| formula | case | method | remark | total IR absorption intensity of these bonds' stretches in the step's product state (E-field along the surface normal) [km/mol] |
|---|---|---|---|---|
| OH-terminated α-cristobalite SiO2(101) with 4.9 single Si-OH groups per nm² | those unreacted O-H bonds that were held in place (2 per cell) around the step Ge-O-H* + HfCl4 → Ge-O-HfCl3* + HCl (earlier: GeCl4 binds at O-H and loses Cl as HCl, then H2O replaces the grafted group's Cl with OH, releasing HCl (three times)), computational cell 1.6 nm² in area | finite-field PBEsol | not checked against measurements; the product may have lower forms; each bond is taken as a local mode | 15 |